Calculated properties

(013)-oriented orthorhombic RuIr3O8 surface (Immm) by r2SCAN => work function 5.69 eV
monoclinic BiAlSn6O16 (C2/m) by HSE06 => calculated band gap 2.07 eV
(103)-oriented tetragonal PrSi2 surface (I4_1/amd) by r2SCAN => surface energy 0.79 J/m2
(001)-oriented tetragonal Pd5BiS2 surface (I4/mmm) by r2SCAN+rVV10 => surface energy 0.27 J/m2
orthorhombic ZrSiO (Cmcm) by r2SCAN => magnetic moment 0.00 μB/atom
cubic MoPd25Sn6 (Pm-3m) by r2SCAN => formation energy -0.37 eV/atom
orthorhombic Pb3TiO5 (Pmc2_1) by r2SCAN => electronic permittivity 5.79, lowest optical vibration at Γ 29 cm⁻¹, highest vibration at Γ, with the longitudinal shift 799 cm⁻¹
Ba(O2)2 (R-3m) by r2SCAN+rVV10 => calculated band gap 0.00 eV
cubic Pt6CuTe (Fm-3m) by r2SCAN+rVV10 => bulk modulus 226 GPa
tetragonal Zr3Sb (I-4) by r2SCAN => bulk modulus 110 GPa
(101)-oriented orthorhombic TaNbSi surface (Fmmm) by r2SCAN (remark: on (101), C next to Nb, H to Nb and Ta) => energy of CH4's fragments side by side in r2SCAN -0.83 eV
BaAu3Ga4 (P4/mmm) by r2SCAN => shear modulus 22 GPa, Young's modulus 61 GPa
hexagonal SmMgCu (P-62m) by r2SCAN => shear modulus 17 GPa, Young's modulus 46 GPa
trigonal In6W4Se17 (P3) by HSE06 => calculated least direct gap 1.44 eV, calculated band gap with spin-orbit coupling 1.18 eV
orthorhombic TlBa2TaNb2O10 (Cmcm) by r2SCAN => shear modulus 33 GPa, Young's modulus 88 GPa
LiMg12Ni4TcO18 (P4/nmm), (110) surface, on: cation by r2SCAN+U => adsorption energy of CO on a metal or metalloid ion -0.42 eV, adsorption energy of H2O on a metal or metalloid ion -0.67 eV, adsorption energy of CO on a metal or metalloid ion less that of H2O 0.26 eV
YZrRe3Os (P-6m2), (10-13) surface by r2SCAN => surface energy 2.63 J/m2
(001)-oriented orthorhombic Be2NiAl2GeO8 surface (Pmc2_1) by r2SCAN+U (remark: may be polar) => surface energy 2.13 J/m2
rhombohedral ordered In0.25Ga0.75BO3 (R32) by r2SCAN+rVV10 => volume 9.3 Å³/atom
(130)-oriented orthorhombic CsCuSc2Se4 surface (Cmcm), another cut by r2SCAN+rVV10 => surface energy 0.54 J/m2
monoclinic Al5Ta24Se49 (Pm) by r2SCAN+D4 => density 8.23 g/cm³, energy above competing phases 37 meV/atom, states at Fermi level 0.23 per eV per atom
monoclinic PdAu19Tl9PbSb4P16 (Pm) by r2SCAN => volume 23.4 Å³/atom
trigonal SrIr2P2 (P3_221) by HSE06 => calculated band gap 0.64 eV
orthorhombic ZnBeSe2 (Pna2_1) by r2SCAN => density 4.88 g/cm³, energy above competing phases 13 meV/atom, cohesive energy 3.46 eV/atom
K2CuNbSe4 (Fddd) by r2SCAN+rVV10 => magnetic moment 0.00 μB/atom
tetragonal ordered Ba0.5Sr0.5La3Sc2Mg2Ge4H3 (P4mm) by r2SCAN => mean surface energy of the equilibrium shape 0.57 J/m², share of the equilibrium shape on its main form of face 67 %, flatness of the equilibrium shape 3.98, elongation of the equilibrium shape 1, sphericity of the equilibrium shape 0.68, formation energy of a 5 nm particle -0.640 eV per atom
(112)-oriented monoclinic Cs8(SH)4(SeH)3F surface (Pm) by r2SCAN+rVV10 => surface energy 0.24 J/m2
Hf2TiO6 (P42/mnm) by r2SCANh => volume 11.7 Å³/atom
P-Cu2WS4, H_{i} defect by r2SCAN+rVV10, against HSE06's band edges => defect's donor level, below the conduction-band bottom 0.92 eV, defect's acceptor level, above the valence-band top 2.05 eV, defect's deepest level, from the nearer band edge 0.92 eV
(130)-oriented orthorhombic La2SnO surface (Cmcm) by r2SCAN => surface energy 0.68 J/m2
rhombohedral BeAl2O4 (R-3) by r2SCAN => bulk modulus 173 GPa [experiment: BeAl2O4 (chrysoberyl): bulk modulus 242 GPa (single crystal, isothermal, K' assumed 4, diamond anvil cell XRD)]
(211)-oriented tetragonal BaNd4Os5Si15 surface (I4) by r2SCAN => surface energy 1.46 J/m2